First-principles data

Crystal, Symmetry, Case, Theory, Result
RuNi2Cu, No. 187, (11-20) plane strained biaxially by -0.5%, MN12-L, electronic DOS in a window of about ±0.2 eV centered on the Fermi energy 0.871 states/eV per atom; Fermi-surface average of vF 3.872 10⁵ m/s
LiLa2AgO2Se2, No. 115, -, MGGAC, hole effective mass mh* harmonically averaged over directions 0.677 m_0
Na3RbAg2Bi2, Pm, -, PBEsol, mean atomic volume 30.0 Å3/atom
Mg5SSe4, Immm, -, PET-OMat-S (machine-learned potential), formation enthalpy -1.27 eV/atom